Computed values

formula  symmetry  theory  remark  result
NiZnGe  Imma  r²SCAN  -  E_form -0.08 eV per atom
ZnCdH2O2F2  Pm  SevenNet-0 (machine-learned potential)  -  isotropic shear modulus μ (Hill approximation) 18.64 GPa; VRH Young's modulus 51.88 GPa; Poisson's ratio (Voigt–Reuss–Hill average) 0.392; polycrystalline longitudinal sound velocity 4.651 km/s; polycrystalline shear wave velocity 1.964 km/s; Debye temperature derived from elastic moduli 299.8 K
Zn6S3SeTe2  P3m1  GGA-PBEsol  -  volume per atom 22.5 Å³/atom
Y4Ti4Ga3Ge  I4mm  HSE03  doubtful  net spin moment 0.32 μB per atom